DFT results

When B4NP2Sb (P3m1, no. 156) is calculated with HSE06, the formation energy per atom is 0.2 eV per atom.